Calculated properties

* CoZr6As2 in P-62m: r²SCAN Drude plasma frequency in the a direction 2.1 eV, ω_p (E ∥ c) 4.8 eV
* Au2LaSi2 in I4/mmm: r²SCAN unscreened plasma frequency 4.9 eV, rms Fermi velocity 0.83 ×10⁶ m/s, logarithmic moment ω_ln of the Eliashberg function 12 meV, root-mean-square phonon energy ħω_2 weighted by electron–phonon coupling 20 meV, EPC constant λ × second moment of the phonon energy ⟨ω²⟩ 140 meV², energy below which phonons contribute 50% of the EPC constant λ 9.0 meV
* Sn2CuZr in P4/nmm: PBEsol + SOC unscreened plasma frequency 4.2 eV, rms Fermi velocity 0.51 ×10⁶ m/s, density of states at the Fermi level for both spins 0.51 per eV per atom, electron–phonon mass-enhancement parameter λ 0.46, transport electron-phonon coupling constant 0.46, median phonon energy weighted by α_tr²F(ω)/ω 13 meV
* CaPd2Ge2 in I4/mmm: r²SCAN Drude plasma frequency in the a direction 5.3 eV, ω_p (E ∥ c) 5.8 eV
* Ga3Pt2RuSc3 in P-62m: PBEsol + SOC Drude plasma frequency in the a direction 2.9 eV, ω_p (E ∥ c) 2.4 eV
* TmH2 in Fm-3m: r²SCAN unscreened plasma frequency 5.1 eV, rms Fermi velocity 0.75 ×10⁶ m/s, density of states at the Fermi level for both spins 0.19 per eV per atom, electron–phonon mass-enhancement parameter λ 0.32, transport electron-phonon coupling constant 0.41, median phonon energy weighted by α_tr²F(ω)/ω 15 meV
* Rh5InAl4 in P4/mmm: r²SCAN Drude plasma frequency in the a direction 4.7 eV, ω_p (E ∥ c) 4.6 eV
* Ir7Sc4Si6 in Im-3m: PBEsol + SOC unscreened plasma frequency 2.5 eV, rms Fermi velocity 0.28 ×10⁶ m/s, density of states at the Fermi level for both spins 0.45 per eV per atom, electron–phonon mass-enhancement parameter λ 0.32, transport electron-phonon coupling constant 0.34, median phonon energy weighted by α_tr²F(ω)/ω 18 meV
* Cu4Pd5 in I4/mmm: r²SCAN Drude plasma frequency in the a direction 5.8 eV, ω_p (E ∥ c) 5.6 eV
* Pd2LaGe2 in I4/mmm: r²SCAN Drude plasma frequency in the a direction 4.5 eV, ω_p (E ∥ c) 6.3 eV
* Ir2Ni in Immm: r²SCAN Drude plasma frequency in the a direction 6.9 eV, ħω_p,b 6.4 eV, ω_p (E ∥ c) 5.7 eV
* Mo3B2 in P4/mbm: r²SCAN Drude plasma frequency in the a direction 6.1 eV, ω_p (E ∥ c) 5.1 eV
* Cu2LaGe2 in I4/mmm: r²SCAN unscreened plasma frequency 5.1 eV, rms Fermi velocity 0.79 ×10⁶ m/s, logarithmic moment ω_ln of the Eliashberg function 13 meV, root-mean-square phonon energy ħω_2 weighted by electron–phonon coupling 16 meV, EPC constant λ × second moment of the phonon energy ⟨ω²⟩ 87 meV², energy below which phonons contribute 50% of the EPC constant λ 13 meV
* Sc5Bi4Te in I4/m: PBEsol + SOC unscreened plasma frequency 3.1 eV, rms Fermi velocity 0.53 ×10⁶ m/s, logarithmic moment ω_ln of the Eliashberg function 14 meV, root-mean-square phonon energy ħω_2 weighted by electron–phonon coupling 18 meV, EPC constant λ × second moment of the phonon energy ⟨ω²⟩ 65 meV², energy below which phonons contribute 50% of the EPC constant λ 21 meV
* Ru2LaB2 in Fddd: r²SCAN unscreened plasma frequency 2.8 eV, rms Fermi velocity 0.34 ×10⁶ m/s, density of states at the Fermi level for both spins 0.38 per eV per atom, electron–phonon mass-enhancement parameter λ 0.40, transport electron-phonon coupling constant 0.42, median phonon energy weighted by α_tr²F(ω)/ω 18 meV
* Ga6IrSr in P4/mmm: r²SCAN unscreened plasma frequency 5.2 eV, rms Fermi velocity 0.80 ×10⁶ m/s, density of states at the Fermi level for both spins 0.32 per eV per atom, electron–phonon mass-enhancement parameter λ 0.53, transport electron-phonon coupling constant 0.53, median phonon energy weighted by α_tr²F(ω)/ω 13 meV